Calculations on a Zn atom (bonded to 4 O at 1.92 to 2.07 Å) in amorphous In-Zn oxide (In:Zn = 1:3) (defect-free, quenched sample 2) with r²SCAN (remark: such values missed their lab check; a learned potential made the glass) yield a zinc-67 quadrupolar coupling C_Q of -18.5 MHz and an asymmetry η_Q of the quadrupole coupling tensor of 0.34. Calculations on the elementary step AlH(CH3)Cl* → Al(CH3)Cl* + H* at the Al/Co-terminated (110) surface of CoAl with harmonic transition-state theory on rev-vdW-DF2 (remark: this method missed its lab check on barriers) yield a log₁₀(k_−1/s⁻¹), reverse step, per site with θ = 1 for each reacting adsorbate, T = 300 °C of 11.2 and a log10 of the reactive sticking coefficient at 300 °C of 0.0. Calculations on Ge at the Sn position in cassiterite (SnO2) (charge state 0, orientational average) with r2SCAN + T-matrix and Boltzmann transport (remark: this method missed its lab check) yield a k_L (300 K, defect conc. 1e17 cm⁻³) of 47.1 W/(m·K), a κ_lat(300 K) at a defect concentration of 1×10¹⁸ cm⁻³ of 47.1 W/(m·K), a k_L (300 K, defect conc. 1e19 cm⁻³) of 46.6 W/(m·K), a 300 K lattice thermal conductivity at a defect density of 1E20 cm-3 of 42.6 W/(m·K) and a phonon thermal conductivity at room temperature and a defect density of 1 × 10²¹ cm⁻³ of 27.9 W/(m·K). With PBE0-D3(BJ)//ωB97X-D3(BJ), we obtain for the O⁻ + VCl⁺ ion-pair channel of gas-phase VOCl under electron impact (remark: not checked against measurements) a thermochemical reaction threshold ΔE(0 K) of 12.33 eV.